DFT results

Crystal	Symmetry	Functional	Cell volume per atom [Å³/atom]
francium radium chromium fluoride (FrRaCrF5)	I4/mmm	r²SCAN+U+rVV10	21